| crystal | symmetry | case | functional | result |
|---|---|---|---|---|
| ZnAl2GeN4 | I-42m, tetragonal | - | AMSET without the carriers' screening of phonons (r2SCAN's bands fitted to HSE06's, with spin-orbit coupling) | AMSET-calculated electron mobility μe at 300 K 881 cm² V⁻¹ s⁻¹; AMSET-calculated power factor (PF) at 300 K, maximised over electron concentration 5.3 μW/(cm K²); S (AMSET, ne = 10¹⁹ cm⁻³, T = 300 K) -128 μV/K; peak n-type ZT at 300 K with an assumed lattice thermal conductivity 0.16; AMSET electron mobility along the second-best axis at 300 K 950 cm² V⁻¹ s⁻¹; polar optical phonon scattering rate of electrons in the pure crystal at 300 K 5.3 per ps |
| Sr3CaO4 | Pm-3m | (100) surface | r2SCAN meta-GGA | surface energy 0.62 J/m^2 |